Simulation summary

Task: estimate the LAK on r2SCAN geometries result for a Ga atom (bonded to 4 O; 2.82 Å from the defect) at interstitial H (charge -1; as H on metal; nearest metals Ga at 1.5 Å, Ga at 2.2 Å, Ga at 2.7 Å, Ga at 2.8 Å and Ga at 2.9 Å) in amorphous Ga2O3 (remark: such values missed their lab check; a learned potential made the glass; usually not the lowest form at this charge).
Answer: C_Q(⁷¹Ga) -10.9 MHz

Task: estimate the r2SCAN with semicore states result for a Ga atom (bonded to 4 O at 1.82 to 1.86 Å) (the 2nd highest in coupling of 3 such) in amorphous oxide with a metal composition of In:Ga:Zn = 1:4:1 (quenched, defect-free, sample ID 5) (remark: such values missed their lab check; a learned potential made the glass).
Answer: C_Q(⁷¹Ga) 14.4 MHz

Q: What does HSE06 on r2SCAN geometries give for a Ga atom (bonded to 4 O; 3.65 Å from the defect) at interstitial H (charge +1; as a hydroxyl; nearest metals Ga at 2.4 Å, Zn at 2.7 Å, In at 2.7 Å, Ga at 2.8 Å and In at 3.2 Å) in amorphous oxide with a metal composition of In:Ga:Zn = 3:2:1 (remark: such values missed their lab check; a learned potential made the glass)?
A: The C_Q(⁷¹Ga) is 13.1 MHz.

Task: estimate the HSE06 on r2SCAN geometries result for a Ga atom (neighbours O at 1.82, 1.83, 1.84 and 2.05 Å; nearest metal Ga at 3.01 Å; 2.62 Å from the defect) at an O vacancy (charge +2; the missing O was bonded to 2 Ga and 1 Zn; nearest metals Zn at 1.8 Å, Ga at 2.1 Å, Ga at 2.6 Å, Zn at 3.0 Å and Ga at 3.3 Å) in amorphous Ga-Zn mixed oxide with a molar Ga-to-Zn ratio of 2:1 (remark: such values missed their lab check; a learned potential made the glass).
Answer: C_Q(⁷¹Ga) 28.0 MHz and asymmetry parameter η of the electric field gradient tensor 0.24

Q: What does LAK on r2SCAN geometries give for a Ga atom (bonded to 5 O; to 4 O without the defect; 3.76 Å from the defect) at an O vacancy (charge +2; the missing O was bonded to 1 In and 2 Ga; nearest metals Ga at 2.5 Å, In at 2.7 Å, In at 3.4 Å, Ga at 3.6 Å and Ga at 3.7 Å) in amorphous In-Ga mixed oxide with a molar In-to-Ga ratio of 1:5 (remark: such values missed their lab check; a learned potential made the glass; includes a lasting rearrangement of the glass)?
A: The C_Q(⁷¹Ga) is 17.5 MHz.

Q: What does LAK on r2SCAN geometries give for a Ga atom (bonded to 4 O at 1.81 to 1.87 Å) (the 3rd highest in coupling of 3 such) in amorphous Ga-Zn oxide (Ga:Zn = 1:1) (defect-free, quenched sample 8) (remark: such values missed their lab check; a learned potential made the glass)?
A: The C_Q(⁷¹Ga) is 9.2 MHz.

Task: estimate the r2SCAN with semicore states result for a Ga atom (bonded to 4 O at 1.82 to 1.89 Å) (the higher in coupling of 2 such) in amorphous Ga-Zn oxide (Ga:Zn = 5:1) (defect-free, quenched sample 7) (remark: such values missed their lab check; a learned potential made the glass).
Answer: C_Q(⁷¹Ga) 20.6 MHz

Task: estimate the r2SCAN with semicore states result for a Ga atom (bonded to 5 O at 1.87 to 2.11 Å) in amorphous In-Ga-Zn oxide (In:Ga:Zn = 2:3:1) (defect-free, quenched sample 6) (remark: such values missed their lab check; a learned potential made the glass).
Answer: C_Q(⁷¹Ga) -15.1 MHz

Q: What does LAK on r2SCAN geometries give for a Ga atom (bonded to 5 O; 3.89 Å from the defect) at an O vacancy (charge 0; the missing O was bonded to 1 In and 2 Ga; nearest metals Ga at 1.6 Å, In at 1.7 Å, Ga at 1.9 Å, Ga at 3.0 Å and Ga at 3.4 Å) in amorphous In-Ga mixed oxide with a molar In-to-Ga ratio of 1:2 (remark: such values missed their lab check; a learned potential made the glass; the sign means little, as η is near 1)?
A: The C_Q(⁷¹Ga) is -10.0 MHz.